Simulation summary

crystal & space group & case & method & remark & result \\
\hline
tetragonal zirconia & - & (100) biaxial strain, ε = +1% & rigid-ion Morse (force field) & doubtful & energy relative to the unstrained structure 3.629 meV per atom; mean in-plane normal stress in the tension-positive convention 5.183 GPa \\
MnMoNbTa & Imm2, #44 & - & DFT-PBEsol & - & electronic density of states near the Fermi level (within about 0.4 eV) 0.652 states/eV per atom \\
Si$_{7}$C & Pmm2, #25 & -1.6% [100] uniaxial strain & DFT (r2SCAN) & - & distance from silicon to the furthest atom in its first coordination sphere 2.402 Å; average Poisson strain 0.275 % \\
KTl2TaO4 & Cm & - & SevenNet-l3i5 (machine-learned potential) & without LO-TO splitting & highest-frequency Γ mode without LO–TO splitting 799 cm-1 \\
Hg$_{3}$CuTi$_{4}$ & I4/mmm, #139 & - & DFT-PBEsol & - & ΔH$_{f}$ -0.09 eV per atom \\
RuPt3 & I4/mmm & on the lattice of RuIr3 & hybrid DFT (HSE06) & - & calculated bandgap energy 0.00 eV \\
AlMo$_{2}$W & Ama2, #40 & - & EAM (force field) & - & shear modulus (VRH average) 108.2 GPa; Young's modulus (Voigt–Reuss–Hill average) 283.4 GPa; Hill-averaged Poisson ratio 0.310; longitudinal wave velocity of the polycrystalline aggregate 6.224 km/s; transverse sound velocity v$_{t}$ of the polycrystalline aggregate 3.268 km/s; Debye temperature from elastic constants 427.4 K \\
Ti3NbC4 & R-3m & - & GFN1-xTB (tight binding) & without LO-TO splitting & highest-frequency Γ mode without LO–TO splitting 620 cm-1 \\
wurtzite indium antimonide & - & sheared by +3% between the [0001] and [1$\bar{1}$00] axes & PBEsol+D3(BJ) & - & energy relative to the unstrained structure 1.452 meV per atom; shearing stress (τ) 0.472 GPa \\
SnIrFeMn & Pmmm, #47 & - & DFT (r2SCAN) & - & net magnetization 1.62 μ_B/atom \\
AlInZnS$_{4}$ & I$\bar{4}$, #82 & - & OFR2 & - & volume per atom 22.1 Å³ per atom \\
IrPdGeSi & P4mm, #99 & - & PET-OMat-S (machine-learned potential) & without LO-TO splitting & highest-frequency Γ mode without LO–TO splitting 341 cm-1 \\